| Crystal | Space group | Functional | Density [g/cm³] | Mean distance to the nearest neighbour [Å] | Lattice constant a [Å] | Lattice constant c [Å] | Mean distance from Br to its 3 nearest neighbours [Å] |
|---|---|---|---|---|---|---|---|
| GeBr₂ (germanium dibromide) | P-3m1, trigonal | r2SCAN+rVV10 | 4.434 | 2.812 | 3.988 | 6.322 | 2.812 |